Within r2SCAN, cubic MgSi23 in Pm-3n is found to have a Bader partial charge averaged over Mg sites of 1.23 e and a Bader partial charge averaged over Si sites of -0.05 e. Within r2SCAN, Sr2IrSn6 in Amm2 is found to have a 5d-projected electron count per Ir site in the occupied bands of 8.3, an iridium 5d band centre (filled states only, Fermi level at zero) of -2.44 eV, a 5s-projected electron count per Sn site in the occupied bands of 1.5, a tin 5s band centre (filled states only, Fermi level at zero) of -7.20 eV, a 5p-projected electron count per Sn site in the occupied bands of 2.8 and a tin 5p band centre (filled states only, Fermi level at zero) of -2.50 eV. Within r2SCAN, monoclinic Li2UNp2S6 in C2/m is found to have a U-site μ_spin magnitude (incl. SOC) of 1.95 Bohr magnetons, a Np-site μ_spin magnitude (incl. SOC) of 3.40 Bohr magnetons and a spin contribution to the total magnetic moment with SOC of 9.64 μB per formula unit. hexagonal Na6WN4 in P6_3mc was studied in r2SCAN, where its 5d-projected electron count per W site in the occupied bands equals 3.7, its W 5d-band center vs. VBM (occupied states) equals -3.06 eV, its 2p-projected electron count per N site in the occupied bands equals 4.4 and its N 2p-band center vs. VBM (occupied states) equals -1.53 eV. Within r2SCAN+U, NaSrCrO4 in P21/m is found to have an effective density of states for holes at room temperature of 5.4e+20 per cm³, an E(VB) − E(VB−1) in the spin channel of the valence-band maximum of 0.00 eV and an energy distance to the opposite-spin VBM of 2.14 eV. hexagonal IrGa2Al6 in P-62m was studied in r2SCAN, where its interband contribution to ε2 at 0.5 eV equals 46, its interband contribution to ε2 at 0.75 eV equals 35, its interband contribution to ε2 at 1 eV equals 34, its interband contribution to ε2 at 1.25 eV equals 23, its interband contribution to ε2 at 1.5 eV equals 19 and its interband contribution to ε2 at 2 eV equals 39. monoclinic Mg2Ag8Ga in C2/m was studied in r2SCAN, where its 4d-projected electron count per Ag site in the occupied bands equals 9.9, its silver 4d band centre (filled states only, Fermi level at zero) equals -5.10 eV, its 4s-projected electron count per Ga site in the occupied bands equals 1.6, its gallium 4s band centre (filled states only, Fermi level at zero) equals -6.23 eV, its 4p-projected electron count per Ga site in the occupied bands equals 2.7 and its gallium 4p band centre (filled states only, Fermi level at zero) equals -3.24 eV. Within r2SCAN, rhombohedral Mn2NiPtSb2 in R3m is found to have an elastic constant C11 of 171 GPa, an elastic constant C12 of 84.6 GPa, an elastic constant C13 of 83.0 GPa, an elastic constant C33 of 183 GPa, an elastic constant C44 of 42.9 GPa and an elastic constant C14 of -8.0 GPa.